Calculated properties

- Ti4Sr3RaO12 (space group P4/mmm): DFT-r2SCAN mean Bader basin volume (Ra) 22.1 Å³, mean Bader basin volume (Sr) 15.6 Å³, mean Bader basin volume (Ti) 6.8 Å³, mean Bader basin volume (O) 12.5 Å³
- Os2OF8 (space group C2/m): r2SCAN+rVV10 mean Bader basin volume (Os) 11.0 Å³, mean Bader basin volume (O) 14.4 Å³, mean Bader basin volume (F) 14.8 Å³
- BiVO4 (bismuth vanadium tetraoxide) (space group C2/c): DFT-r2SCAN mean Bader basin volume (Bi) 18.5 Å³, mean Bader basin volume (V) 7.6 Å³, mean Bader basin volume (O) 16.2 Å³
- Sr2BiGaS5 (space group Cmc21): r2SCAN+rVV10 mean Bader basin volume (Sr) 18.6 Å³, mean Bader basin volume (Bi) 21.8 Å³, mean Bader basin volume (Ga) 12.5 Å³, mean Bader basin volume (S) 29.3 Å³
- RuNa3O5 (space group P3_121): DFT-r2SCAN mean Bader basin volume (Na) 8.4 Å³, mean Bader basin volume (Ru) 10.4 Å³, mean Bader basin volume (O) 16.1 Å³
- Al3CuPt4La2 (space group P-4m2): DFT-r2SCAN mean Bader basin volume (La) 20.9 Å³, mean Bader basin volume (Pt) 28.5 Å³, mean Bader basin volume (Cu) 14.0 Å³, mean Bader basin volume (Al) 7.3 Å³
- MnLaGe2 (space group P2_1/m): DFT-r2SCAN mean Bader basin volume (La) 23.3 Å³, mean Bader basin volume (Mn) 14.3 Å³, mean Bader basin volume (Ge) 24.1 Å³
- ReTeS (space group F-43m): DFT-r2SCAN mean Bader basin volume (Re) 14.9 Å³, mean Bader basin volume (Te) 28.9 Å³, mean Bader basin volume (S) 21.2 Å³
- K2ZrF6 (space group C2/c): DFT-r2SCAN mean Bader basin volume (K) 18.1 Å³, mean Bader basin volume (Zr) 9.3 Å³, mean Bader basin volume (F) 14.0 Å³
- CrYF7 (space group P2_1/c): r2SCAN+U mean Bader basin volume (Y) 11.8 Å³, mean Bader basin volume (Cr) 6.3 Å³, mean Bader basin volume (F) 14.1 Å³
- CoCeGe (space group P4/nmm): DFT-r2SCAN mean Bader basin volume (Ce) 22.9 Å³, mean Bader basin volume (Co) 13.4 Å³, mean Bader basin volume (Ge) 22.4 Å³
- vistepite (SnMn4H2Si4B2O18): r2SCAN+U mean Bader basin volume (Mn) 11.0 Å³, mean Bader basin volume (Sn) 9.6 Å³, mean Bader basin volume (H) 1.5 Å³, mean Bader basin volume (Si) 2.8 Å³, mean Bader basin volume (B) 1.2 Å³, mean Bader basin volume (O) 15.0 Å³
- Zn4PdLa2Si3 (space group P-4m2): DFT-r2SCAN mean Bader basin volume (La) 21.8 Å³, mean Bader basin volume (Pd) 20.6 Å³, mean Bader basin volume (Zn) 15.0 Å³, mean Bader basin volume (Si) 20.8 Å³
- RhCa3Sr (space group P-1): DFT-r2SCAN mean Bader basin volume (Sr) 30.3 Å³, mean Bader basin volume (Ca) 28.4 Å³, mean Bader basin volume (Rh) 64.6 Å³
- Ru2NbAl (space group P4/mmm): DFT-r2SCAN mean Bader basin volume (Ru) 20.1 Å³, mean Bader basin volume (Nb) 12.2 Å³, mean Bader basin volume (Al) 5.8 Å³
- C10H10N4OS (space group P-1): r2SCAN+rVV10 mean Bader basin volume (C) 9.6 Å³, mean Bader basin volume (H) 5.6 Å³, mean Bader basin volume (O) 16.6 Å³, mean Bader basin volume (N) 12.8 Å³, mean Bader basin volume (S) 30.5 Å³
- MnOCl (manganese(III) oxychloride) (space group P2_1/m): r2SCAN+U+rVV10 mean Bader basin volume (Mn) 8.8 Å³, mean Bader basin volume (O) 12.5 Å³, mean Bader basin volume (Cl) 28.5 Å³
- Th3CeS8 (space group I4/mmm): DFT-r2SCAN mean Bader basin volume (Ce) 18.5 Å³, mean Bader basin volume (Th) 20.2 Å³, mean Bader basin volume (S) 26.9 Å³
- La2Ir3PtGa4 (space group P-4m2): DFT-r2SCAN mean Bader basin volume (La) 20.6 Å³, mean Bader basin volume (Ir) 24.1 Å³, mean Bader basin volume (Pt) 21.9 Å³, mean Bader basin volume (Ga) 13.6 Å³
- Ta6Fe5Co (space group Immm): DFT-r2SCAN mean Bader basin volume (Ta) 14.7 Å³, mean Bader basin volume (Fe) 14.1 Å³, mean Bader basin volume (Co) 14.1 Å³
- Hf2ON2 (space group P1): DFT-r2SCAN mean Bader basin volume (Hf) 10.7 Å³, mean Bader basin volume (O) 12.9 Å³, mean Bader basin volume (N) 14.2 Å³
- Cr2(PO4)3 (space group R-3): r2SCAN+U mean Bader basin volume (Cr) 6.5 Å³, mean Bader basin volume (P) 2.7 Å³, mean Bader basin volume (O) 15.1 Å³
- Ti4GeC2Bi (space group P-6m2): DFT-r2SCAN mean Bader basin volume (Ti) 9.8 Å³, mean Bader basin volume (Ge) 22.7 Å³, mean Bader basin volume (C) 14.0 Å³, mean Bader basin volume (Bi) 27.1 Å³
- Sn9Y2Sr (space group P4/mmm): DFT-r2SCAN mean Bader basin volume (Sr) 18.6 Å³, mean Bader basin volume (Y) 17.3 Å³, mean Bader basin volume (Sn) 29.7 Å³
- GaVO4 (gallium orthovanadate) (space group Pnc2): DFT-r2SCAN mean Bader basin volume (Ga) 7.0 Å³, mean Bader basin volume (V) 6.3 Å³, mean Bader basin volume (O) 11.3 Å³
- Mn2ZrF8 (space group I-4): r2SCAN+U mean Bader basin volume (Mn) 10.1 Å³, mean Bader basin volume (Zr) 9.3 Å³, mean Bader basin volume (F) 13.3 Å³
- SrCrSn2F8 (space group Pmmm): r2SCAN+U mean Bader basin volume (Sr) 16.9 Å³, mean Bader basin volume (Cr) 11.2 Å³, mean Bader basin volume (Sn) 19.5 Å³, mean Bader basin volume (F) 14.6 Å³
- CaN2I2 (space group C2/m): r2SCAN+rVV10 mean Bader basin volume (Ca) 14.5 Å³, mean Bader basin volume (N) 19.6 Å³, mean Bader basin volume (I) 53.0 Å³
- Pd4NiLa2Sb3 (space group P-4m2): DFT-r2SCAN mean Bader basin volume (La) 22.9 Å³, mean Bader basin volume (Ni) 15.7 Å³, mean Bader basin volume (Pd) 20.9 Å³, mean Bader basin volume (Sb) 23.7 Å³
- VRu2Zn (space group Fm-3m): DFT-r2SCAN mean Bader basin volume (V) 9.2 Å³, mean Bader basin volume (Ru) 16.6 Å³, mean Bader basin volume (Zn) 10.6 Å³
- Au3Pd3Fe2 (space group Pmmm): DFT-r2SCAN mean Bader basin volume (Fe) 11.0 Å³, mean Bader basin volume (Pd) 15.7 Å³, mean Bader basin volume (Au) 18.0 Å³
- Bi2MnF8 (space group C2/m): r2SCAN+U mean Bader basin volume (Bi) 15.3 Å³, mean Bader basin volume (Mn) 10.2 Å³, mean Bader basin volume (F) 11.8 Å³